Calculated properties

We ran r2SCAN on monoclinic Li2CuVS3Se in #8 and found that its largest normal-mode wavenumber at the simulation cell's Brillouin-zone center is 497.7 cm⁻¹ and its ΔE_mix vs. R3m Cu3VS3Se and R3m Li3VS3Se is -3.721 meV atom⁻¹.

When tetragonal Au2CdI4 in #121 is calculated with PET-OMat-S (machine-learned potential), the E_f is -0.35 eV/atom.

When tetragonal Ag4Cl3Br in #121 (+0.75% uniaxial strain along [001]) is calculated with HISS, the theoretical band gap Eg is 3.23 eV.

We ran SCAN+rVV10 on monoclinic GeSbTe3 in #11 and found that its E_f is -0.04 eV/atom.

We ran HSE06 on Ag2CdHfS2Te2 in Fmm2 and found that its theoretical min. direct gap is 1.670 eV and its reciprocal of the direction-averaged inverse hole effective mass is 0.571 m₀.

We ran MS1 on SrPbBr2Cl2 in P-4m2 and found that its E_f is -1.75 eV/atom.

We ran r2SCAN on Cd4BiTeSBr in I-4m2 and found that its DOS near EF (about ±0.2 eV) is 0.242 states/eV per atom.

When tetragonal Al2CS in #115 is calculated with MACE-MPA-0 (machine-learned potential) (remark: without LO-TO splitting), the highest phonon wavenumber at q = 0 (without LO–TO splitting) is 648 cm⁻¹.

When cubic YGaF6 in #225 (+2% biaxial strain in the (001) plane) is calculated with LDA, the one-third of the trace of the high-frequency dielectric tensor is 2.063, the mean long-wavelength refractive index is 1.436 and the extraordinary minus ordinary refractive index is -0.004.

When cubic Ce3FeN in #221 is calculated with PBEsol (remark: not the ground state), the lowest q = 0 optical phonon frequency ν_opt (minus sign if imaginary) is 31.66 cm⁻¹.

When tetragonal AlNbO4 in #119 (-1% biaxial strain in the (001) plane) is calculated with HSE06, the theoretical band gap Eg is 3.02 eV.

When LiK2BiBr6 in R3 is calculated with PBEsol, the volume per atom is 32.1 Å^3/atom.